{"formula": "LiFe6Ge3Si", "sg": "R3m, No. 160", "case": "under uniaxial strain of -3.6% in the [0001] direction, other dimensions fixed", "xc": "DFT-PBEsol", "remark": "doubtful: it includes the strain energy of another functional's geometry", "strain energy E_s [meV per atom]": -7.651}
{"formula": "ScAlN2", "sg": "P3m1", "case": "-1.5% biaxial strain in the (0001) plane", "xc": "PET-OMAD-S (machine-learned potential)", "strain energy E_s [meV per atom]": 3.969, "half-trace of the in-plane stress tensor (compression negative) [GPa]": -3.416}
{"formula": "Ga5AlP4As2", "sg": "Cm", "case": "-1.5% biaxial strain in the (100) plane", "xc": "GFN1-xTB (tight binding)", "strain energy E_s [meV per atom]": 3.263, "half-trace of the in-plane stress tensor (compression negative) [GPa]": -1.560}
{"formula": "MgPb2S2Se", "sg": "Immm", "case": "-3.6% biaxial strain in the (001) plane, other dimensions held", "xc": "revPBE", "strain energy E_s [meV per atom]": 26.84, "half-trace of the in-plane stress tensor (compression negative) [GPa]": -5.020}
{"formula": "Cs5Cl3Br2", "sg": "Cmmm, No. 65", "case": "uniaxial [010] strain of +1%", "xc": "MACE-MPA-0 (machine-learned potential)", "strain energy E_s [meV per atom]": 0.155, "uniaxial stress σ (positive in tension) [GPa]": 0.125}
{"formula": "ZnSnO3", "sg": "R3c, No. 161", "case": "uniaxial [0001] strain of +1.5%", "xc": "PET-OMAD-S (machine-learned potential)", "strain energy E_s [meV per atom]": 1.361, "uniaxial stress σ (positive in tension) [GPa]": 2.571}
{"formula": "MgSn2O3", "case": "sheet, +4% uniaxial strain along a shortest lattice vector, other dimensions held", "xc": "DFT-r2SCAN", "strain energy E_s [meV per atom]": 15.26, "2D uniaxial stress σ (positive in tension) [N/m]": 3.389}
{"formula": "Ga4TeSe2S", "sg": "P3m1", "case": "+0.5% uniaxial strain along [11-20]", "xc": "SevenNet-l3i5+D3(BJ) (machine-learned potential)", "strain energy E_s [meV per atom]": 0.097, "uniaxial stress σ (positive in tension) [GPa]": 0.247}
{"formula": "CuGaSTe", "sg": "R3m, No. 160", "case": "under uniaxial strain of +2% in the [0001] direction, other dimensions fixed", "xc": "PET-MAD-S 1.6 (machine-learned potential)", "strain energy E_s [meV per atom]": 2.758, "uniaxial stress σ (positive in tension) [GPa]": 1.833}
{"formula": "InAlP2", "sg": "P-4m2", "case": "-3% uniaxial strain along [001], other dimensions held", "xc": "MACE-MPA-0 (machine-learned potential)", "strain energy E_s [meV per atom]": 8.197, "uniaxial stress σ (positive in tension) [GPa]": -3.732}
{"formula": "cubic diamond (C)", "case": "applied [110]–[001] shear of +5.4%", "xc": "DFT-r2SCAN", "strain energy E_s [meV per atom]": 30.34, "tangential stress [GPa]": 31.75}
{"formula": "HfSSe", "sg": "P3m1, No. 156", "case": "under uniaxial strain of +2% in the [11-20] direction, other dimensions fixed", "xc": "PBE+D3(BJ)", "strain energy E_s [meV per atom]": 3.090, "uniaxial stress σ (positive in tension) [GPa]": 2.503}
{"formula": "CoGa3", "sg": "P42/mnm, No. 136", "case": "uniaxial [100] strain of +1%", "xc": "SevenNet-l3i5 (machine-learned potential)", "strain energy E_s [meV per atom]": 0.412, "uniaxial stress σ (positive in tension) [GPa]": 0.828}
{"formula": "cubic BaSnO3", "sg": "Pm-3m", "case": "-2.4% biaxial strain in the (110) plane", "xc": "DFT-PBE", "strain energy E_s [meV per atom]": 16.55, "half-trace of the in-plane stress tensor (compression negative) [GPa]": -7.763}
{"formula": "AuCuSn2", "sg": "P-3m1, No. 164", "case": "uniaxial [0001] strain of -1.5%", "xc": "optB88-vdW", "remark": "doubtful", "strain energy E_s [meV per atom]": 1.754}
{"formula": "InGa4As5", "sg": "Imm2, No. 44", "case": "(001) plane strained biaxially by -1%", "xc": "PET-OMat-S+D3(BJ) (machine-learned potential)", "strain energy E_s [meV per atom]": 1.413, "half-trace of the in-plane stress tensor (compression negative) [GPa]": -0.961}
{"formula": "FeNiB2", "sg": "Pmn21, No. 31", "case": "(001) plane strained biaxially by -2.4%", "xc": "DFT-PBE", "strain energy E_s [meV per atom]": 13.96, "half-trace of the in-plane stress tensor (compression negative) [GPa]": -12.09}
{"formula": "Cu2CdHfO4", "sg": "C2/m, No. 12", "case": "(001) plane strained biaxially by +2%", "xc": "DFT-PBE", "strain energy E_s [meV per atom]": 7.303, "half-trace of the in-plane stress tensor (compression negative) [GPa]": 4.054}
{"formula": "tetragonal CaTiO3", "case": "(001) plane strained biaxially by +2.4%", "xc": "DFT-PBE", "strain energy E_s [meV per atom]": 11.22, "half-trace of the in-plane stress tensor (compression negative) [GPa]": 6.567}
{"formula": "Sc2AlN3", "sg": "P-3m1, No. 164", "case": "uniaxial [11-20] strain of -1%", "xc": "PET-MAD-S 1.6 (machine-learned potential)", "strain energy E_s [meV per atom]": 1.285, "uniaxial stress σ (positive in tension) [GPa]": -4.061}
{"formula": "gamma-P3N5", "case": "ε_biax = +2.4% in the (001) plane, all other strains zero", "xc": "PBEsol+D3(BJ)", "strain energy E_s [meV per atom]": 18.06, "half-trace of the in-plane stress tensor (compression negative) [GPa]": 12.61}
{"formula": "W2MoS6", "sg": "P3m1, No. 156", "case": "(0001) plane strained biaxially by +3%", "xc": "rVV10", "strain energy E_s [meV per atom]": 26.04, "half-trace of the in-plane stress tensor (compression negative) [GPa]": 7.194}
{"formula": "In2GaAlSb4", "sg": "Pmm2, No. 25", "case": "uniaxial [010] strain of -3%", "xc": "PET-MAD-S 1.6 (machine-learned potential)", "strain energy E_s [meV per atom]": 5.672, "uniaxial stress σ (positive in tension) [GPa]": -1.889}
{"formula": "Fe3PdN", "sg": "Pm-3m", "case": "+2.4% biaxial strain in the (001) plane", "xc": "DFT-PBE", "remark": "doubtful", "strain energy E_s [meV per atom]": 12.93}
{"formula": "GaAlSb2", "sg": "R3m, No. 160", "case": "uniaxial [11-20] strain of -4.5%", "xc": "DFT-PBEsol", "strain energy E_s [meV per atom]": 15.99, "uniaxial stress σ (positive in tension) [GPa]": -3.977}
{"formula": "cubic perovskite CsHgF3", "sg": "Pm-3m", "case": "+2% biaxial strain in the (001) plane", "xc": "DFT-PBE", "strain energy E_s [meV per atom]": 3.954, "half-trace of the in-plane stress tensor (compression negative) [GPa]": 1.523}
{"formula": "VReIr6", "sg": "P-6m2, No. 187", "case": "(10-10) plane strained biaxially by -0.75%", "xc": "PET-OMat-S (machine-learned potential)", "strain energy E_s [meV per atom]": 3.922, "half-trace of the in-plane stress tensor (compression negative) [GPa]": -5.867}
{"formula": "MgZnSi2O6", "sg": "R3, No. 146", "case": "uniaxial [11-20] strain of -1.2%", "xc": "rigid-ion Morse (force field)", "strain energy E_s [meV per atom]": 0.899, "uniaxial stress σ (positive in tension) [GPa]": -2.745}
{"formula": "chalcopyrite CuInSe2", "sg": "I-42d", "case": "+1% biaxial strain in the (001) plane, other dimensions held", "xc": "DFT-PBEsol", "strain energy E_s [meV per atom]": 1.796, "half-trace of the in-plane stress tensor (compression negative) [GPa]": 1.277}
{"formula": "FePdNi6", "sg": "P4/mmm, No. 123", "case": "(001) plane strained biaxially by +1.5%", "xc": "EAM (force field)", "strain energy E_s [meV per atom]": 2.257, "half-trace of the in-plane stress tensor (compression negative) [GPa]": 1.958}
{"formula": "Ga5AsSb4", "sg": "Imm2", "case": "+1.5% uniaxial strain along [100], other dimensions held", "xc": "DFT-PBE", "strain energy E_s [meV per atom]": 1.582, "uniaxial stress σ (positive in tension) [GPa]": 1.295}
{"formula": "antifluorite Mg2Pb", "case": "uniaxial [001] strain of +3%", "xc": "PET-OMat-S (machine-learned potential)", "strain energy E_s [meV per atom]": 3.517, "uniaxial stress σ (positive in tension) [GPa]": 1.304}